Calculated properties

Ti2Sn (Cmcm), (001) surface, 4.4 Å film by r²SCAN+D3(BJ) → E_vac − E_F 4.2 eV
BiNbZr2 (P4/mmm), (1 1 0) facet, film thickness 10.4 Å by HSE06 hybrid DFT → E_vac − E_F 4.1 eV
Ni5Fe4 (I4/mmm), (1 0 0) facet, film thickness 11.3 Å by r2SCAN meta-GGA → E_vac − E_F 4.2 eV
CrAg2O2 (P-3m1), (10-10) facet, film thickness 7.6 Å by HSE06 hybrid DFT → E_vac − E_F 4.8 eV
Ag3LaSb2 (P-3m1), (10-10) facet, film thickness 12.0 Å by HSE06 hybrid DFT → E_vac − E_F 4.2 eV
Sc3In2Te6 (C2/m), (010) surface, 12.3 Å film by DFT-LDA → E_vac − E_F 5.1 eV
GaNi2Y, (11-20) film, ca. 12 Å thick, in the ordered crystal's own setting, outermost Ga sites occupied by Al by r2SCAN meta-GGA → E_vac − E_F 4.2 eV
Au4Sn2Bi3 (C2/m), (100) surface, 11.8 Å film by r2SCAN meta-GGA → E_vac − E_F 4.3 eV
Zn2CaSi2 (I4/mmm), (1 0 0) facet, film thickness 4.2 Å by HSE06 hybrid DFT → E_vac − E_F 3.5 eV
Mo6Ta (R-3), (11-20) facet, film thickness 5.9 Å by WC → E_vac − E_F 4.0 eV
AlZn2Y3Mg3, (10-10) film, ca. 13 Å thick, in the ordered crystal's own setting, outermost Y sites occupied by Gd by HSE06 hybrid DFT (remark: doubtful: the cells may differ in a second way, such as a distortion that only some of them made, so their differences needn't come from the stated change) → E_vac − E_F 3.4 eV
Pt2Nb (Immm), (1 0 0) facet, film thickness 7.0 Å by r2SCAN meta-GGA → E_vac − E_F 4.6 eV
BaSc2S3 (P-3m1), (11-20) surface, 9.5 Å film by DFT-LDA → E_vac − E_F 2.6 eV
TiZrN (C2/m), (0 1 0) facet, film thickness 6.3 Å by r²SCAN+rVV10 → E_vac − E_F 3.2 eV
Ni2YB2C (I4/mmm), (1 0 0) facet, film thickness 3.5 Å by DFT-LDA → E_vac − E_F 4.5 eV
RuTa4 (I4/m), (1 0 0) facet, film thickness 10.8 Å by HSE12s → E_vac − E_F 3.8 eV
Pt4CoV5 (P4/mmm), (1 1 0) facet, film thickness 5.6 Å by r²SCAN+rVV10 → E_vac − E_F 4.8 eV
InNb8 (I4/mmm), (1 1 0) facet, film thickness 13.9 Å by optB88-vdW → E_vac − E_F 4.8 eV
Al2Fe3 (Fdd2), (1 0 0) facet, film thickness 8.6 Å by HISS (remark: doubtful: the cells may differ in a second way, such as a distortion that only some of them made, so their differences needn't come from the stated change) → E_vac − E_F 4.7 eV
Al2Ru3Ta (P4/mmm), (1 1 0) facet, film thickness 4.3 Å by DFT (PBEsol) → E_vac − E_F 4.7 eV
Mo3Ta3C4 (P4mm), (1 1 0) facet, film thickness 8.8 Å by SG4 → E_vac − E_F 3.9 eV
GdPdAl (P-62m), (10-10) surface, 12.4 Å film by HSE06 hybrid DFT → E_vac − E_F 2.9 eV
Zn4Rh2Mg3 (C2/m), (1 0 0) facet, film thickness 16.6 Å by HSE12s → E_vac − E_F 3.8 eV
Mo4Zr, (100) film, t_film ≈ 7 Å, surface ∥ parent {210}_cubic by HSE06 hybrid DFT → E_vac − E_F 4.4 eV